Task: estimate the r²SCAN+rVV10 result for In3GaSb4 (space group P-43m).
Answer: mean atomic volume 33.2 Å^3/atom

Q: What does DFT-PBE give for a sheet of Nb2 O6 Ta1?
A: The workfunction is 5.29 eV.